Computed values

| Formula | Space group | Functional | Lowest optical-branch frequency at the BZ center (negative for an imaginary mode) [cm^-1] |
|---|---|---|---|
| Nb5Sn | Cmmm | PET-MAD-S 1.6 (machine-learned potential) | 84.88 |
| CHP5O3 | Cc | rVV10 | 66.32 |